{"compound": "bare TiN(100) slab", "system": "reaction MoCl5 → MoCl4* + Cl* at a full inhibitor layer of butanal (bound by butanal → C4H7O* + ½ H2; 5.6 per nm²), less one molecule per cell,, 10 Pa gas pressure, 1.78 nm² cell", "method": "transition-state theory on r2SCAN+rVV10", "remark": "not checked against measurements; from a constrained structure, not a true saddle; its electronic state is in doubt; the adsorbed precursor is ionized, so this holds only at about one per cell; with estimated vibrations", "log10 of the prefactor of the reaction from the adsorbed state in s⁻¹ (400 °C)": 10.8, "log10 of the rate constant of the reaction from the adsorbed state in s⁻¹ (400 °C)": 8.1}
{"compound": "clean copper (111) surface", "system": "reaction SiMe3(NMe2) → SiMe3* + NMe2* (SiMe3(NMe2) = (dimethylamino)trimethylsilane), 10 Pa gas pressure, 0.88 nm² cell", "method": "transition-state theory on r2SCAN+rVV10", "remark": "this method missed its lab check on sticking probabilities; with estimated vibrations", "log10 of the prefactor of the reaction from the adsorbed state in s⁻¹ (250 °C)": 13.2, "log10 of the rate constant of the reaction from the adsorbed state in s⁻¹ (250 °C)": -3.5}
{"compound": "amorphous HfO2 film surface with an areal OH density of 6.7/nm²", "system": "reaction O-H* + HfCp2Me2 → O-Hf(C5H5)Me2* + CpH (HfCp2Me2 = bis(cyclopentadienyl)dimethylhafnium) at a full inhibitor layer of aniline (bound by aniline + OH* → C6H6N* + H2O; 4.2 per nm²), less one molecule per cell,, 10 Pa gas pressure, 1.19 nm² cell", "method": "transition-state theory on r2SCAN+rVV10", "remark": "not checked against measurements; a surface atom is drawn up, over an unknown barrier; an unconfirmed saddle; one patch of a glass that a learned potential made; with estimated vibrations", "log10 of the prefactor of the reaction from the adsorbed state in s⁻¹ (250 °C)": 11.3, "log10 of the rate constant of the reaction from the adsorbed state in s⁻¹ (250 °C)": -15.5}
{"compound": "amorphous Si3N4 with 4.3 NH2 and 4.3 NH per nm²", "system": "reaction [C2F3O2]* + MoO2Cl2 → Cl* + [C2F3O2]MoO2Cl at a full inhibitor layer of CF3COOH (bound by CF3COOH + NH2* → C2O2F3* + NH3; 3.4 per nm²), 1.16 nm² cell, gas at 10 Pa", "method": "transition-state theory on r2SCAN+rVV10", "remark": "not checked against measurements; its edge-sharing tetrahedra may be unusually reactive; one patch of a glass that a learned potential made; the slab has a lower form; with estimated vibrations", "log10 of the prefactor of the reaction from the adsorbed state in s⁻¹ (400 °C)": 13.2, "log10 of the rate constant of the reaction from the adsorbed state in s⁻¹ (400 °C)": -3.2}
{"compound": "amorphous Al2O3 film surface with an areal OH density of 7.2/nm²", "system": "reaction O-H* + Hf(NMe2)4 → O-Hf(NMe2)3* + HNMe2 (Hf(NMe2)4 = tetrakis(dimethylamido)hafnium) at a full inhibitor layer of ethanol (bound by EtOH + OH* → C2H5O* + H2O; 5.4 per nm²), less one molecule per cell,, 10 Pa gas pressure, 1.11 nm² cell", "method": "transition-state theory on r2SCAN+rVV10", "remark": "not checked against measurements; from a constrained structure, not a true saddle; one patch of a glass that a learned potential made; the slab has a lower form; with estimated vibrations", "log10 of the prefactor of the reaction from the adsorbed state in s⁻¹ (250 °C)": 9.9, "log10 of the rate constant of the reaction from the adsorbed state in s⁻¹ (250 °C)": -4.1}
{"compound": "bare Ru(0001)", "system": "reaction Hhfac → hfac* + H* (by O-H scission; Hhfac = hexafluoroacetylacetone (enol)), 1.01 nm² cell, gas at 10 Pa", "method": "transition-state theory on r2SCAN+rVV10", "remark": "this method missed its lab check on sticking probabilities; with estimated vibrations", "log10 of the prefactor of the reaction from the adsorbed state in s⁻¹ (250 °C)": 13.2, "log10 of the rate constant of the reaction from the adsorbed state in s⁻¹ (250 °C)": 6.8}
{"compound": "hydroxylated m-ZrO2(-111) with 4.5 bridging OH/nm²", "system": "reaction O-[C4H12NSi]* + HfCl4 → O-HfCl3* + [C4H12NSi]Cl* at a full inhibitor layer of bis(dimethylamino)dimethylsilane (bound by SiMe2(NMe2)2 + H* → SiC4H12N* + C2H7N; 2.3 per nm²), less one molecule per cell,, 10 Pa gas pressure, 1.33 nm² cell", "method": "transition-state theory on r2SCAN+rVV10", "remark": "not checked against measurements; with estimated vibrations", "log10 of the prefactor of the reaction from the adsorbed state in s⁻¹ (250 °C)": 13.1, "log10 of the rate constant of the reaction from the adsorbed state in s⁻¹ (250 °C)": -11.0}
{"compound": "amorphous SiO2 film surface with an areal OH density of 4.1/nm²", "system": "reaction O-[C4H12NSi]* + HfCp2Me2 → O-Hf(C5H5)2Me* + [C4H12NSi]Me (HfCp2Me2 = bis(cyclopentadienyl)dimethylhafnium) at a full inhibitor layer of bis(dimethylamino)dimethylsilane (bound by SiMe2(NMe2)2 + H* → SiC4H12N* + C2H7N; 2.1 per nm²), 10 Pa gas pressure, 1.45 nm² cell", "method": "transition-state theory on r2SCAN+rVV10", "remark": "not checked against measurements; a higher saddle may lie on the way; from a constrained structure, not a true saddle; one patch of a glass that a learned potential made; the slab has a lower form; with estimated vibrations", "log10 of the prefactor of the reaction from the adsorbed state in s⁻¹ (250 °C)": 11.4, "log10 of the rate constant of the reaction from the adsorbed state in s⁻¹ (250 °C)": -15.8}
{"compound": "Si(100)-(2×1):H with one H per dimer atom", "system": "reaction AcOH → OAc* + H* (by O-H scission, opening one of the surface's Si-Si bonds; AcOH = acetic acid), 10 Pa gas pressure, 1.18 nm² cell", "method": "transition-state theory on r2SCAN+rVV10", "remark": "this method missed its lab check on sticking probabilities; with estimated vibrations", "log10 of the prefactor of the reaction from the adsorbed state in s⁻¹ (250 °C)": 11.8, "log10 of the rate constant of the reaction from the adsorbed state in s⁻¹ (250 °C)": -2.0}
{"compound": "bare W(110)", "system": "reaction MoCl5 → MoCl4* + Cl* at a full inhibitor layer of dichlorodimethylsilane (bound by SiMe2Cl2 → SiC2H6* + 2 Cl*; 2.0 per nm²), less one molecule per cell,, 1.48 nm² cell, gas at 10 Pa", "method": "transition-state theory on r2SCAN+rVV10", "remark": "not checked against measurements; from a constrained structure, not a true saddle; the inhibitors move aside, over an unknown barrier; with estimated vibrations", "log10 of the prefactor of the reaction from the adsorbed state in s⁻¹ (400 °C)": 13.2, "log10 of the rate constant of the reaction from the adsorbed state in s⁻¹ (400 °C)": 10.7}
{"compound": "model Ru native oxide: disordered RuO2 overlayer on Ru(0001), 3.8 OH per nm²", "system": "reaction O-H* + Ru(tmm)(CO)3 → O-Ru(CO)3(tmm·H)* (Ru(tmm)(CO)3 = tricarbonyl(trimethylenemethane)ruthenium) at a full inhibitor layer of aniline (bound by aniline + OH* → C6H6N* + H2O; 3.8 per nm²), less one molecule per cell,, 10 Pa gas pressure, 1.57 nm² cell", "method": "transition-state theory on r2SCAN+rVV10", "remark": "not checked against measurements; one patch of a glass that a learned potential made; with estimated vibrations", "log10 of the prefactor of the reaction from the adsorbed state in s⁻¹ (250 °C)": 12.4, "log10 of the rate constant of the reaction from the adsorbed state in s⁻¹ (250 °C)": -0.8}
{"compound": "bare Mo(110)", "system": "reaction Hf(OiPr)4 → Hf(OiPr)3* + OiPr* (Hf(OiPr)4 = tetraisopropoxohafnium), 1.54 nm² cell, gas at 10 Pa", "method": "transition-state theory on r2SCAN+rVV10", "remark": "this method missed its lab check on sticking probabilities", "log10 of the prefactor of the reaction from the adsorbed state in s⁻¹ (250 °C)": 13.6, "log10 of the rate constant of the reaction from the adsorbed state in s⁻¹ (250 °C)": 8.7}
{"compound": "amorphous TiO2 film surface with an areal OH density of 4.1/nm²", "system": "reaction SiMe2(NMe2)2 → SiMe2(NMe2)* + NMe2* (SiMe2(NMe2)2 = bis(dimethylamino)dimethylsilane), 10 Pa gas pressure, 1.46 nm² cell", "method": "transition-state theory on r2SCAN+rVV10", "remark": "this method missed its lab check on sticking probabilities; a lower path may exist; one patch of a glass that a learned potential made; with estimated vibrations", "log10 of the prefactor of the reaction from the adsorbed state in s⁻¹ (250 °C)": 11.4, "log10 of the rate constant of the reaction from the adsorbed state in s⁻¹ (250 °C)": 1.4}
{"compound": "amorphous WO3 with 4.1 OH per nm² (a model of tungsten's native oxide)", "system": "reaction [C4H9O3P]H* + Ru(EtCp)2 → [C4H9O3P]Ru(EtCp)* + EtCpH (Ru(EtCp)2 = bis(ethylcyclopentadienyl)ruthenium) at a full inhibitor layer of butylphosphonic acid (bound by BuPO3H2 + OH* → PC4H10O3* + H2O; 1.4 per nm²), 1.46 nm² cell, gas at 10 Pa", "method": "transition-state theory on r2SCAN+rVV10", "remark": "not checked against measurements; its electronic state is in doubt; may be too low, as electrons probably enter the slab's coarsely sampled conduction band; one patch of a glass that a learned potential made; with estimated vibrations", "log10 of the prefactor of the reaction from the adsorbed state in s⁻¹ (250 °C)": 13.5, "log10 of the rate constant of the reaction from the adsorbed state in s⁻¹ (250 °C)": -11.1}
{"compound": "bare Co(0001)", "system": "reaction Mo(NMe2)4 → Mo(NMe2)3* + NMe2* (Mo(NMe2)4 = tetrakis(dimethylamido)molybdenum), 0.84 nm² cell, gas at 10 Pa", "method": "transition-state theory on r2SCAN+rVV10", "remark": "this method missed its lab check on sticking probabilities; crowded by its periodic images", "log10 of the prefactor of the reaction from the adsorbed state in s⁻¹ (250 °C)": 13.6, "log10 of the rate constant of the reaction from the adsorbed state in s⁻¹ (250 °C)": 10.0}